First-principles data

## ordered Mg0.25Cd0.75S [P-43m]
HSE06 hybrid DFT results
remark: doubtful: it includes the strain energy of another functional's geometry
energy of mixing from MgS and CdS in the F-43m structure: 0.658 meV/atom